Simulation summary

cubic Pt2Ca in Fd-3m, at the lattice parameters of CaAl2
functional: PET-OMat-S (machine-learned potential)
longitudinal speed of sound in a polycrystal: 3.251 km/s
transverse speed of sound in a polycrystal: 1.730 km/s
elastic Debye temperature: 207.1 K

hexagonal AlCuY in P-62m
functional: PBEsol
volume: 18.5 Å³ per atom

B2 NiAl in Pm-3m, (111) biaxial strain, ε = +3%
functional: PET-MAD-S 1.6 (machine-learned potential)
energy relative to the unstrained cell: 21.38 meV/atom
mean in-plane stress, positive in tension: 9.195 GPa

AuBiNb2O6 in Pmm2, -3% biaxial strain in the (100) plane
functional: PBEsol
energy relative to the unstrained cell: 10.96 meV/atom
mean in-plane stress, positive in tension: -4.436 GPa

cubic ZnTlY3P4 in P-43m, -1.6% uniaxial strain parallel to [111]
functional: PBE
hole mass (harmonic mean over directions): 0.813 m_e
energy relative to the unstrained cell: 0.461 meV/atom
uniaxial stress, positive in tension: -0.271 GPa

hcp La in P63/mmc
functional: PBEsol
lowest optical phonon at the zone centre (negative if imaginary): 30.38 cm⁻¹

orthorhombic CuInSe in Cmme
functional: SevenNet-l3i5 (machine-learned potential)
remark: without LO-TO splitting
highest zone-center phonon: 305 cm⁻¹

hexagonal diamond elemental silicon in P63/mmc, (0001) biaxial strain, ε = +3%
functional: MACE-MPA-0 (machine-learned potential)
energy relative to the unstrained cell: 22.58 meV/atom
mean in-plane stress, positive in tension: 5.572 GPa